Simulation summary

Compound; Case; Method; Remark; Result
PH3 adsorbed at the bare (10-10) facet of GaN; non-dissociative adsorption, θ = 1.01 nm⁻²; r²SCAN+rVV10; -; "total Bader charge summed over the adsorbate atoms, net of nuclear charge 0.16 e; adsorption-induced vacuum level shift -0.85 eV"
Ta(HN(CH3)2)(NH2) adsorbed on N-terminated ε-TaN(10-11); -; rev-vdW-DF2; -; "q_Bader(ads) 0.87 e; adsorbate-induced work function change, one adsorbate per 1.12 nm² -1.51 eV; highest unscaled harmonic adsorbate frequency ω_max 3422 1/cm"
Ir(CH3)F5(ads) on IrAl(110) with Al/Ir termination; -; rev-vdW-DF2; -; "q_Bader(ads) -1.64 e; adsorbate-induced work function change, one adsorbate per 1.02 nm² 1.14 eV; highest unscaled harmonic adsorbate frequency ω_max 3043 1/cm"
Ru(cyclo[CCHCHCHCH]) adsorbed on Al-terminated RuAl(100); -; rev-vdW-DF2; -; "q_Bader(ads) -2.12 e; adsorbate-induced work function change, one adsorbate per 1.07 nm² 0.40 eV; highest unscaled harmonic adsorbate frequency ω_max 3146 1/cm"
BuSH adsorbed on bare Si(100), with buckled dimers (p(2×2)); non-dissociative adsorption, θ = 0.85 nm⁻²; r²SCAN+rVV10; -; "total Bader charge summed over the adsorbate atoms, net of nuclear charge -0.02 e; adsorption-induced vacuum level shift -0.85 eV"
trimethyl(pyrrolidino)silane adsorbed on hydroxylated anatase TiO2(001), with 4.7 terminal OH per nm²; non-dissociative adsorption, θ = 0.78 nm⁻²; r²SCAN+rVV10; "the real surface's reconstruction is left out; at best metastable, as a reacted form is lower in r2SCAN+rVV10"; "total Bader charge summed over the adsorbate atoms, net of nuclear charge 0.13 e; adsorption-induced vacuum level shift -0.70 eV"
CHCCHCCHCO adsorbed on Ru(0001); -; rev-vdW-DF2; -; "q_Bader(ads) -1.39 e; adsorbate-induced work function change, one adsorbate per 1.02 nm² -0.43 eV; highest unscaled harmonic adsorbate frequency ω_max 3036 1/cm"
CH3CH adsorbed on the Mo(321) surface; -; rev-vdW-DF2; -; "q_Bader(ads) -0.77 e; adsorbate-induced work function change, one adsorbate per 1.11 nm² -0.28 eV; highest unscaled harmonic adsorbate frequency ω_max 2986 1/cm"
CF2C(O)CCO adsorbed on the Cu(111) surface; -; rev-vdW-DF2; -; "q_Bader(ads) -0.76 e; adsorbate-induced work function change, one adsorbate per 0.9 nm² 0.89 eV; highest unscaled harmonic adsorbate frequency ω_max 2059 1/cm"
Zr(NMe2)4 adsorbed on a free monolayer of MoS2, with one top S in 16 missing; non-dissociative adsorption, θ = 0.72 nm⁻²; r²SCAN+rVV10; "the gap nearly closes, so it's sensitive to the cell and method; a bond of the surface opens"; "total Bader charge summed over the adsorbate atoms, net of nuclear charge 0.18 e; adsorption-induced vacuum level shift -0.48 eV"
SnCl4 adsorbed on amorphous HfO2 with 6.7 OH per nm²; coverage 0.84 per nm², intact; r²SCAN+rVV10; one small patch, and a learned potential made the glass; "total Bader charge summed over the adsorbate atoms, net of nuclear charge -0.17 e; adsorption-induced vacuum level shift 1.36 eV"
CH2CHC(ads) on the mixed Sc–Si termination of ScSi(010) (unit cell edges c < a < b); -; rev-vdW-DF2; -; "q_Bader(ads) -1.97 e; adsorbate-induced work function change, one adsorbate per 1.16 nm² 0.25 eV; highest unscaled harmonic adsorbate frequency ω_max 3116 1/cm"